DFT results

With LDA, we obtain for AlSc$_{2}$N$_{3}$ (I4/mmm, #139) (+4.5% uniaxial strain along [001]) (remark: doubtful: the gap is so narrow that the bands may be inverted) an effective mass of electrons of 0.17 m_0.